When tetragonal Cs2ThI5Cl (I4mm, no. 107) is calculated with r2SCAN+rVV10, the in-plane (ab) electron effective mass is 1.1 m_e and the conduction-band effective mass along c is 9.7 m_e. When tetragonal ZrFeP (P4/nmm, no. 129) is calculated with r2SCAN meta-GGA, the mean Bader effective charge Q_B of Zr is 1.39 e, the mean Bader effective charge Q_B of Fe is 0.26 e and the mean Bader effective charge Q_B of P is -1.65 e. We ran r2SCAN meta-GGA on tetragonal Rh5Zn2SiB2 (P4/mbm, no. 127) and found that its volume per atom is 12.1 A^3/atom. When monoclinic YScBrCl2 (C2/m, no. 12) is calculated with r2SCAN+rVV10, the electron effective mass parallel to the layers is 1.7 m_e, the DOS effective mass m_d* of the conduction band is 3.2 m_e, the effective density of states in the conduction band at 300 K is 1.4e+20 cm^-3, the spacing of the two lowest CBs is 0.09 eV, the hole effective mass is 14 m_e and the m_h* (∥ layers) is 11 m_e.